Tris(tert-butoxy)(hydroxy)silane adsorbed on a full inhibitor layer of aniline (bound by aniline → C6H6N* + ½ H2; 2.7 per nm²), less one molecule per cell, on bare W(110) (1.48 nm² cell, gas at 10 Pa) was studied in transition-state theory on r2SCAN+rVV10 (remark: not checked against measurements; with estimated vibrations), where its log10 of the equilibrium fractional coverage by the intact molecule, ignoring reactions (250 °C) equals -1.5.

Tris(cyclopentadienyl)lanthanum adsorbed on a full inhibitor layer of butanethiol (bound by BuSH + OH* → C4H9S* + H2O; 3.3 per nm²), less one molecule per cell, on amorphous HfO2 with 6.7 OH per nm² (1.19 nm² cell, gas at 10 Pa) was studied in transition-state theory on HSE06-D3(BJ)//r2SCAN+rVV10 (remark: not checked against measurements; one patch of a glass that a learned potential made; with estimated vibrations), where its log10 of the equilibrium fractional coverage by the intact molecule, ignoring reactions (250 °C) equals -0.4.

Within transition-state theory on rev-vdW-DF2//r2SCAN+rVV10, tris(tert-butoxy)(hydroxy)silane adsorbed on a full inhibitor layer of butanethiol (bound by BuSH → C4H9S* + ½ H2; 5.9 per nm²), less one molecule per cell, on bare (110) face of molybdenum (lateral cell area 1.54 nm², under 10 Pa of gas) (remark: not checked against measurements; with estimated vibrations) is found to have a log10 of the equilibrium fractional coverage by the intact molecule, ignoring reactions (250 °C) of -10.0.

Within transition-state theory on r2SCAN+rVV10, tetrakis(dimethylamido)hafnium adsorbed on a full inhibitor layer of phenol (bound by phenol → C6H5O* + H*; 1.7 per nm²), less one molecule per cell, on amorphous Si3N4 with 4.3 NH2 and 4.3 NH per nm² (1.16 nm² cell, gas at 10 Pa) (remark: not checked against measurements; one patch of a glass that a learned potential made; the slab has a lower form; with estimated vibrations) is found to have a log10 of the equilibrium fractional coverage by the intact molecule, ignoring reactions (250 °C) of -8.1.

Within transition-state theory on optB88-vdW//r2SCAN+rVV10, RuO4 adsorbed on a full inhibitor layer of benzenethiol (bound by PhSH → C6H5S* + ½ H2; 1.9 per nm²), less one molecule per cell, on bare (0001) face of ruthenium (lateral cell area 1.57 nm², under 10 Pa of gas) (remark: not checked against measurements; with estimated vibrations) is found to have a log10 of the equilibrium fractional coverage by the intact molecule, ignoring reactions (250 °C) of 0.0.

HfCl4 adsorbed on a full inhibitor layer of 1,2-ethanedithiol (bound by ethanedithiol → C2H5S2* + ½ H2; 6.1 per nm²), less one molecule per cell, on bare (111) face of copper (lateral cell area 1.48 nm², under 10 Pa of gas) was studied in transition-state theory on optB88-vdW//r2SCAN+rVV10 (remark: not checked against measurements; the reference layer relaxed to a lower form; with estimated vibrations), where its log10 of the equilibrium fractional coverage by the intact molecule, ignoring reactions (250 °C) equals -1.2.

Within transition-state theory on rev-vdW-DF2//r2SCAN+rVV10, dicobalt hexacarbonyl tert-butylacetylene adsorbed on a full inhibitor layer of (dimethylamino)trimethylsilane (bound by SiMe3(NMe2) + H* → SiC3H9* + C2H7N; 0.7 per nm²) on methylated amorphous SiO2 with 2.8 × 10¹⁴ Si-CH3/cm² and 1.4 × 10¹⁴ OH/cm² (SiOCH model) (lateral cell area 1.45 nm², under 10 Pa of gas) (remark: not checked against measurements; one patch of a glass that a learned potential made; the slab may have a lower form; with estimated vibrations) is found to have a log10 of the equilibrium fractional coverage by the intact molecule, ignoring reactions (250 °C) of -9.8.

Within transition-state theory on r2SCAN+rVV10, bis(ethylcyclopentadienyl)ruthenium adsorbed on a full inhibitor layer of butylphosphonic acid (bound by BuPO3H2 + OH* → PC4H10O3* + H2O; 3.4 per nm²) on Mo native oxide, modeled as a-MoO3 with 4.1 OH/nm² (lateral cell area 1.46 nm², under 10 Pa of gas) (remark: not checked against measurements; one patch of a glass that a learned potential made; with estimated vibrations) is found to have a log10 of the equilibrium fractional coverage by the intact molecule, ignoring reactions (250 °C) of -8.9.